At the r2SCAN level, SrPdSb (strontium palladium antimonide) [P6₃/mmc] shows a density of states within about 0.2 eV of the Fermi level of 0.823 states/eV per atom. According to optPBE-vdW, intermetallic Zr₂Mn₃In [R3̄m] (pressurized to 5 GPa) has a density of states within about 0.2 eV of the Fermi level of 1.116 states/eV per atom. At the PBEsol level, intermetallic Rh₃Ni [P6₃/mmc] (pressurized to 8 GPa) shows a density of states within about 0.2 eV of the Fermi level of 1.464 states/eV per atom, a spin polarisation near the Fermi level of -10.45 % and a largest spin moment on one atom of 0.837 μB. At the r²SCAN+SOC level, NbWMoSe6 [Cm] shows a density of states within about 0.2 eV of the Fermi level of 0.371 states/eV per atom. According to optB86b-vdW, intermetallic Sr₂Pt₃AuGa₄ [P4̄m2] ((001) biaxial strain, ε = +1%) has a density of states within about 0.2 eV of the Fermi level of 0.491 states/eV per atom. According to PBEsol, Ni₂CuSe₆ (nickel copper selenide) [C2/m] (uniaxial ε_[010] = +2%, ε⊥ = 0) has a density of states within about 0.2 eV of the Fermi level of 0.547 states/eV per atom, an energy relative to the unstrained cell of 3.527 meV/atom and a uniaxial stress, positive in tension of 3.167 GPa. At the PBEsol+SOC level, intermetallic UAl₂ [Fd3̄m] (+3% uniaxial strain parallel to [001]) shows a density of states within about 0.2 eV of the Fermi level of 1.862 states/eV per atom, a largest spin moment on one atom of 1.846 μB and a largest orbital moment on one atom, in size of 1.694 μB. According to HSE06, intermetallic MnFe₃PtCo [Pmm2] has a density of states within about 0.2 eV of the Fermi level of 0.344 states/eV per atom, a spin polarisation near the Fermi level of -43.22 % and a largest spin moment on one atom of 3.646 μB.